Computed values

monoclinic K₃PdIn₂O₆ [C2/m, #12] by r2SCAN shifted to the HSE06 gap -> calculated absorption onset relative to the band gap 0.08 eV, direct absorption onset at α = 10 μm⁻¹ 2.65 eV, 589 nm absorption coefficient due to k-conserving transitions 0.00 per μm, theoretical maximum power conversion efficiency of a 0.5 μm thick solar cell from direct absorption 5.6 %
tetragonal LaFeO₄ [I4₁/amd, #141] by r2SCAN+U shifted to the HSE06 gap -> calculated absorption onset relative to the band gap 0.33 eV, direct absorption onset at α = 10 μm⁻¹ 2.11 eV, 589 nm absorption coefficient due to k-conserving transitions 9.7 per μm, theoretical maximum power conversion efficiency of a 0.5 μm thick solar cell from direct absorption 17.6 %
monoclinic NbP₂O₇ [P2₁, #4] by r2SCAN shifted to the HSE06 gap -> calculated absorption onset relative to the band gap 0.07 eV, direct absorption onset at α = 10 μm⁻¹ 2.31 eV, 589 nm absorption coefficient due to k-conserving transitions 4.5 per μm, theoretical maximum power conversion efficiency of a 0.5 μm thick solar cell from direct absorption 16.5 %
tetragonal Ca₂EuSbBr₃ [P4/mmm, #123] by r2SCAN+rVV10 shifted to the HSE06 gap -> calculated absorption onset relative to the band gap 0.01 eV, direct absorption onset at α = 10 μm⁻¹ 1.93 eV, 589 nm absorption coefficient due to k-conserving transitions 8.6 per μm, theoretical maximum power conversion efficiency of a 0.5 μm thick solar cell from direct absorption 29.5 %